{"compound": "vanadium dioxyfluoride (VO2F)", "space_group": "Cc, #9", "method": "DFT-r2SCAN", "second-order elastic constant C11 [GPa]": 57.6, "second-order elastic constant C12 [GPa]": -13.8, "second-order elastic constant C13 [GPa]": 22.0, "second-order elastic constant C22 [GPa]": 73.0, "second-order elastic constant C23 [GPa]": 15.8, "second-order elastic constant C33 [GPa]": 133}
{"compound": "As2SO6", "space_group": "P21212", "method": "r²SCAN+rVV10 and r²SCAN", "second-order elastic constant C11 [GPa]": 65.5, "second-order elastic constant C12 [GPa]": 35.6, "second-order elastic constant C13 [GPa]": 6.1, "second-order elastic constant C22 [GPa]": 54.8, "second-order elastic constant C23 [GPa]": 17.0, "second-order elastic constant C33 [GPa]": 38.0}
{"compound": "Zn2SnGeN4", "space_group": "Pmn21", "method": "DFT-r2SCAN", "second-order elastic constant C44 [GPa]": 69.5, "second-order elastic constant C55 [GPa]": 71.6, "second-order elastic constant C66 [GPa]": 81.7}
{"compound": "niocalite (Ca7NbSi4O17F)", "method": "DFT-r2SCAN", "second-order elastic constant C46 [GPa]": -2.2}
{"compound": "C2H4AgN5O5", "space_group": "Cc, #9", "method": "r²SCAN+rVV10 and r²SCAN", "second-order elastic constant C46 [GPa]": 1.0}
{"compound": "Cu2HgSiTe2S2", "space_group": "C2, #5", "method": "DFT-r2SCAN", "second-order elastic constant C44 [GPa]": 36.5, "second-order elastic constant C55 [GPa]": 23.8, "second-order elastic constant C66 [GPa]": 36.7, "second-order elastic constant C15 [GPa]": -12.2, "second-order elastic constant C25 [GPa]": 2.7, "second-order elastic constant C35 [GPa]": 7.7}
{"compound": "Sr2ZnAsP", "space_group": "Cmc21", "method": "r²SCAN+rVV10 and r²SCAN", "second-order elastic constant C44 [GPa]": 26.5, "second-order elastic constant C55 [GPa]": 39.8, "second-order elastic constant C66 [GPa]": 40.0}
{"compound": "BaCoF4", "space_group": "Cc, #9", "method": "PBEsol+U", "second-order elastic constant C11 [GPa]": 145, "second-order elastic constant C12 [GPa]": 41.2, "second-order elastic constant C13 [GPa]": 66.7, "second-order elastic constant C22 [GPa]": 71.0, "second-order elastic constant C23 [GPa]": 38.2, "second-order elastic constant C33 [GPa]": 82.6}